First-principles data

| crystal | space group | theory | result |
|---|---|---|---|
| orthorhombic BeSiN2 | - | DD-r2SCANH | calculated band gap 7.54 eV |
| LiSn3 | Pm-3m, cubic | linear response in r2SCAN | electron-phonon mass enhancement parameter λ at the r2SCAN level 1.46 |